Calculated properties

otherwise clean AlAs(110), reaction CH3* + H* → CH4(g) (recombinative desorption) at two bonded surface atoms (Al-CH3 and As-H), periodic cell with a 1.36 nm² cross section | r2SCAN+rVV10 (remark: charges from the smooth valence density) | AIM charge of the reacting As atom in the transition structure -1.42 e | AIM charge of the reacting Al atom in the transition structure 2.05 e | AIM charge of the reacting H atom in the transition structure -0.09 e | AIM charge of the reacting C atom in the transition structure -0.55 e